Calculated properties

formula & space group & method & result \\
\hline
Ba8BiSb3At4 & R-3m & r2SCAN+rVV10 & avg. Bader vol. (Ba) 31.8 Å3; avg. Bader vol. (Bi) 62.2 Å3; avg. Bader vol. (Sb) 60.5 Å3; avg. Bader vol. (At) 62.7 Å3 \\
Y2O2(O2) & C2/m & r2SCAN & avg. Bader vol. (Y) 12.3 Å3; avg. Bader vol. (O) 13.1 Å3 \\
Y5Bi4As & I4/mmm & r2SCAN+rVV10 & avg. Bader vol. (Y) 17.1 Å3; avg. Bader vol. (Bi) 43.6 Å3; avg. Bader vol. (As) 38.3 Å3 \\
HgSe (mercury selenide) & P4_2/mnm & r2SCAN+rVV10 & avg. Bader vol. (Hg) 28.5 Å3; avg. Bader vol. (Se) 32.3 Å3 \\
LiTl2MnF6 & I4/mmm & r2SCAN+U & avg. Bader vol. (Li) 3.4 Å3; avg. Bader vol. (Tl) 24.6 Å3; avg. Bader vol. (Mn) 7.5 Å3; avg. Bader vol. (F) 13.5 Å3 \\
AgCrF6 & P-1 & r2SCAN+U & avg. Bader vol. (Ag) 15.2 Å3; avg. Bader vol. (Cr) 6.3 Å3; avg. Bader vol. (F) 13.6 Å3 \\
Mg2Zn3Al & R-3m & r2SCAN & avg. Bader vol. (Mg) 6.7 Å3; avg. Bader vol. (Zn) 22.7 Å3; avg. Bader vol. (Al) 18.5 Å3 \\
Sr2Au6ZnAl & C2/m & r2SCAN & avg. Bader vol. (Sr) 20.0 Å3; avg. Bader vol. (Au) 28.2 Å3; avg. Bader vol. (Zn) 14.6 Å3; avg. Bader vol. (Al) 7.5 Å3 \\
V4MoIr5 & P4/mmm & r2SCAN & avg. Bader vol. (V) 9.1 Å3; avg. Bader vol. (Mo) 12.7 Å3; avg. Bader vol. (Ir) 18.1 Å3 \\
AuZn2Ga & P21/m & r2SCAN & avg. Bader vol. (Au) 21.8 Å3; avg. Bader vol. (Zn) 14.4 Å3; avg. Bader vol. (Ga) 15.9 Å3 \\
Nb12MoAl3 & Pmmm & r2SCAN & avg. Bader vol. (Nb) 17.6 Å3; avg. Bader vol. (Mo) 20.2 Å3; avg. Bader vol. (Al) 15.8 Å3 \\
SrAg2Zn & Cmcm & r2SCAN & avg. Bader vol. (Sr) 20.6 Å3; avg. Bader vol. (Ag) 27.4 Å3; avg. Bader vol. (Zn) 19.3 Å3 \\
C14H10O10 & P-1 & r2SCAN+rVV10 & avg. Bader vol. (C) 8.1 Å3; avg. Bader vol. (H) 2.6 Å3; avg. Bader vol. (O) 15.6 Å3 \\
TaNiPt4 & Cmmm & r2SCAN & avg. Bader vol. (Ta) 11.4 Å3; avg. Bader vol. (Ni) 10.5 Å3; avg. Bader vol. (Pt) 16.8 Å3 \\
V4Mn5Si & P4/mmm & r2SCAN & avg. Bader vol. (V) 11.6 Å3; avg. Bader vol. (Mn) 14.0 Å3; avg. Bader vol. (Si) 14.2 Å3 \\
fcc thorium & - & r2SCAN & avg. Bader vol. (Th) 32.0 Å3 \\
AgAlSe2 (silver aluminum selenide) & P4_2/m & r2SCAN+rVV10 & avg. Bader vol. (Ag) 27.0 Å3; avg. Bader vol. (Al) 6.0 Å3; avg. Bader vol. (Se) 38.5 Å3 \\
La2Pd3AuAs4 & P-4m2 & r2SCAN & avg. Bader vol. (La) 22.0 Å3; avg. Bader vol. (Pd) 18.9 Å3; avg. Bader vol. (Au) 21.8 Å3; avg. Bader vol. (As) 19.8 Å3 \\
Ca3Pd & Pnma & r2SCAN & avg. Bader vol. (Ca) 21.9 Å3; avg. Bader vol. (Pd) 60.2 Å3 \\
Ba2Zn4Ga3Si & P-4m2 & r2SCAN & avg. Bader vol. (Ba) 25.8 Å3; avg. Bader vol. (Zn) 18.8 Å3; avg. Bader vol. (Ga) 22.0 Å3; avg. Bader vol. (Si) 23.3 Å3 \\
Ba2AlTaS6 & R-3m & r2SCAN & avg. Bader vol. (Ba) 26.4 Å3; avg. Bader vol. (Al) 4.4 Å3; avg. Bader vol. (Ta) 11.6 Å3; avg. Bader vol. (S) 27.0 Å3 \\
Sc2GaVO6 & R3 & r2SCAN+U & avg. Bader vol. (Sc) 8.5 Å3; avg. Bader vol. (Ga) 7.2 Å3; avg. Bader vol. (V) 8.0 Å3; avg. Bader vol. (O) 12.5 Å3 \\
TlCoCrF6 & Cm & r2SCAN+U & avg. Bader vol. (Tl) 34.0 Å3; avg. Bader vol. (Co) 9.1 Å3; avg. Bader vol. (Cr) 7.4 Å3; avg. Bader vol. (F) 14.3 Å3 \\
RuI3Cl & Cmcm & r2SCAN+rVV10 & avg. Bader vol. (Ru) 15.6 Å3; avg. Bader vol. (I) 37.2 Å3; avg. Bader vol. (Cl) 29.1 Å3 \\